crystal & case & method & remark & defect diffusivity at 100 °C in charge state +1, as log10(D in cm²/s) & defect diffusivity at 200 °C in charge state +1, as log10(D in cm²/s) & defect diffusivity at 300 °C in charge state +1, as log10(D in cm²/s) & defect diffusivity at 400 °C in charge state +1, as log10(D in cm²/s) \\
\hline
interstitial hydrogen in amorphous InGaZnO$_{4}$ & simulation cell of 168 atoms, sample ID 1 & HISS + transition-state theory with r²SCAN prefactors & a learned potential made the glass; the activation energy is too high, to judge by measurements & -20.6 & -16.2 & -13.3 & -11.3 \\